Simulation summary

compound; space group; method; remark; total (electronic + ionic) dielectric constant; lab value
KN6Rb; #97; DFT (PBEsol); -; 6.1; -
HfO6Sr2Ti; #87; DFT (PBEsol); -; 57.7; SrHf0.5Ti0.5O3 (alloy): static permittivity = 62.8 (epitaxial film, grown at 750 °C)
GeN8Si3Sn2; #9; DFT (PBEsol); -; 11.0; -
CaO8SrW2; #3; DFT (PBEsol); -; 15.0; -
NbGaF6; Fm-3m; DFT (PBEsol); -; 11.1; -
CdGe4O2S12Sr4Zn; #81; DFT (r2SCAN); -; 8.7; -
Cs3H2F; I4/mmm; DFT (PBEsol); -; 10.3; -
As2In2ORb2; #12; DFT (PBEsol); doubtful; 15.0; -
AsF5KORb; #44; DFT (PBEsol); -; 6.1; -
InO3Sb; #160; DFT (PBEsol); -; 9.9; -
La2O5Pb; #55; DFT (PBEsol); doubtful; 26.7; -
GaB3N4; P-43m; DFT (PBEsol); -; 9.1; -
MgN2Sn; #122; DFT (PBEsol); doubtful; 10.5; -
Ac4O4Br3Cl; I4mm; DFT (r2SCAN); -; 13.3; -
BaO6SbTa; #149; DFT (PBEsol); -; 13.3; -